Computed values

Calculations on a free-standing (001) slab of polar orthorhombic (Pca21) ZrO₂ with 6 cation layers (P along [001], 1×2 supercell, 2 each of OH⁻ on the (+) polar surface and H⁺ on the (−) polar surface, Zr-site doping with 1 Be plus 1 O vacancy per 53 Å² supercell, Be in cation layer 1 counted from the (+) surface) with PBEsol on r²SCAN+rVV10 geometries (remark: the same calculation in r2SCAN+rVV10 missed its lab check; includes a lasting rearrangement of the host; includes a rearrangement of a face with the dopants in the middle) yield a Be dopant segregation energy referenced to the mid-film position, negative for favorable segregation of -0.479 eV per Be.